| formula | case | method | remark | most stable defect charge state with the Fermi energy at the amorphous ZrO2 valence-band edge [e] | defect charge state with the Fermi level at the conduction band edge of amorphous ZrO2 [e] |
|---|---|---|---|---|---|
| near-interface oxygen vacancy in a-ZrO2/a-Al2O3 | 3.0 Å into the amorphous Al2O3 from interface 1, at a site bonded to 3 Al | DFT (r2SCAN) | one site in one model; shallow levels aren't counted; a lower structure may be missing | 2 | 0.00 |
| extra H atom at an interstitial site near the amorphous ZrO2/amorphous SiO2 interface | 4.6 Å into the amorphous ZrO2 from interface 1, bonded to 1 O at charge +1, bonded to 3 Zr at charge -1 | hybrid DFT (HSE06) | one site in one model; shallow levels aren't counted; its depth differs with its charge | 1 | -1 |